Sc2Ir5GaSi2 (P4/mbm)
functional: r2SCAN meta-GGA
E_f: -0.9 eV/atom

Ag3InF6 (R-3c)
functional: r2SCAN meta-GGA
E_f: -1.8 eV/atom

SrAlB3O6F2 (P21/c)
functional: r2SCAN meta-GGA
E_f: -3.1 eV/atom

Rh2NiAl (P4/mmm)
functional: r2SCAN meta-GGA
E_f: -0.6 eV/atom

IrAsS (Pmn21)
functional: r2SCAN meta-GGA
E_f: -0.7 eV/atom

La8Rh3Ir2 (C2/m)
functional: r2SCAN meta-GGA
E_f: -0.7 eV/atom

Na5AgBr6 (C2/m)
functional: r2SCAN+rVV10
E_f: -1.6 eV/atom

LaNbO4 (I41/amd)
functional: r2SCAN meta-GGA
E_f: -3.3 eV/atom

FeSn2 (Fddd)
functional: r2SCAN meta-GGA
E_f: 0.2 eV/atom

MnPt3Ga (C2/c)
functional: r2SCAN meta-GGA
E_f: -0.6 eV/atom

Ag2Nb4O11 (R3c)
functional: r2SCAN meta-GGA
E_f: -2.4 eV/atom

Nb2CuSi2 (Immm)
functional: r2SCAN meta-GGA
E_f: -0.6 eV/atom

LiTl3Zr3S8 (R-3m)
functional: r2SCAN meta-GGA
E_f: -1.4 eV/atom

Nb5AlP2 (I4/mcm)
functional: r2SCAN meta-GGA
E_f: -0.8 eV/atom

K2BeMnCl6 (R32)
functional: r2SCAN+U+rVV10
E_f: -1.8 eV/atom

Ag4O3 (C2/c)
functional: r2SCAN meta-GGA
E_f: -0.1 eV/atom

Li2PaNpO6 (R-3)
functional: r2SCAN meta-GGA
E_f: -3.2 eV/atom

Ba2Cu5F14 (C2/c)
functional: r2SCAN meta-GGA
E_f: -2.5 eV/atom

Sc4IrBi (P21/m)
functional: r2SCAN meta-GGA
E_f: -0.7 eV/atom

Sn3Te2Se (C2/c)
functional: r2SCAN+rVV10
E_f: -0.3 eV/atom

AlWReO8 (P3m1)
functional: r2SCAN+rVV10
E_f: -2.3 eV/atom

Mg2Al2Te2Se3 (P-3m1)
functional: r2SCAN+rVV10
E_f: -1.0 eV/atom

RaCoP2O7 (P-1)
functional: r2SCAN+U
E_f: -2.6 eV/atom

La6AsTe3S2 (C2/m)
functional: r2SCAN+rVV10
E_f: -2.1 eV/atom